First-principles data

SrScSb (space group #139) by SevenNet-l3i5 (machine-learned potential) -> average volume per atom 30.3 Å^3/atom
YAgAl (space group #12) by PET-OMAD-S (machine-learned potential) -> formation energy from the elements -0.44 eV/atom
GdY2Ag3In3 (space group Amm2), +0.5% biaxial strain in the (001) plane by DFT-PBEsol -> average volume per atom 22.7 Å^3/atom
Tl3Ga3Se4Te2 (space group #8) by PET-MAD-S 1.6+D3(BJ) (machine-learned potential) -> G_H 13.95 GPa, E_Hill 35.64 GPa, Hill-averaged Poisson ratio 0.277
Ba2Rh2Zn (space group #166) by mBEEF -> density of electronic states g(E) within roughly 0.2 eV on either side of the Fermi level 0.611 states/eV per atom
Fe7Pt2Pd5 (space group P4/mmm), on the lattice of Fe7Pt2Ni5 by DFT (LDA) -> net spin moment 1.46 Bohr magnetons per atom
KCs3I4 (space group #65), on the lattice of KTl3I4 by DFT-r2SCAN -> theoretical VBM–CBM gap 4.39 eV
BaMgYTaO6 (space group #216) by DFT-PBEsol -> hole conductivity effective mass (directional harmonic mean) 1.231 m0
BaCu2Si (space group #160) by DFT-PBEsol -> average volume per atom 21.0 Å^3/atom
Zn5SeTe4 (space group #82), on the lattice of Zn5STe4 by GW (G0W0@r2SCAN) -> lowest photon energy hν with α ≥ 10 μm⁻¹ 3.562 eV, R(589 nm) 22.98 %, index of refraction at 589 nm 2.842, optical extinction coefficient at a wavelength of 589 nm 0.000, index of refraction at 193 nm 1.958, optical extinction coefficient at a wavelength of 193 nm 2.503
Cd3Hg3Se5Te (space group #12) by MACE-MPA-0 (machine-learned potential) -> lowest zone-centre optic mode frequency (negative when imaginary) 22.49 1/cm
Zr6MoWN12 (space group #8), +1.5% uniaxial strain along [010] by DFT-r2SCAN -> maximum first-shell Mo–neighbour separation r_max 1.884 Å, mean lateral strain ε_lat -0.322 %
Mg2CdZn2Se5 (space group #119), +2.4% uniaxial strain along [100] by TASK -> theoretical VBM–CBM gap 3.12 eV
ZrGeSi4N8 (space group #82) by PET-OMat-S (machine-learned potential) (remark: doubtful: the cell is unstable against strain in DFT) -> G_H 79.46 GPa, E_Hill 211.1 GPa, C11 276.3 GPa, C12 214.1 GPa, C13 164.5 GPa, C33 233.4 GPa
Ga4Al3NAs6 (space group #160) by DFT-PBEsol -> formation energy from the elements -0.29 eV/atom
Co2IrNi3Ga2 (space group P-4m2) by PBEsol+DMFT -> largest screened d-shell local moment in the paramagnetic phase 1.142 μ_B, largest instantaneous d-shell magnetic moment 1.694 μ_B, quasiparticle mass enhancement factor m*/m_b 2.460